compound; space group; theory; result
Ba₂CsO₆Pu; P2₁/c, No. 14; r2SCAN+U; "modulus of the Pu atomic spin moment with SO coupling 1.14 μB; net spin moment μS from a spin-orbit calculation 0.97 μB per formula unit"
Pu2Mo3Si4; P21/c; DFT (r2SCAN); "modulus of the Pu atomic spin moment with SO coupling 4.36 μB; net spin moment μS from a spin-orbit calculation 9.08 μB per formula unit"
Ba₂InIrO₆; C2/m, No. 12; DFT (r2SCAN); "modulus of the Ir atomic spin moment with SO coupling 0.72 μB; modulus of the O atomic spin moment with SO coupling 0.10 μB; net spin moment μS from a spin-orbit calculation 1.72 μB per formula unit"
Br₆HgPaSr; P3̄1c, No. 163; r2SCAN+rVV10; "modulus of the Pa atomic spin moment with SO coupling 0.90 μB; net spin moment μS from a spin-orbit calculation 0.94 μB per formula unit"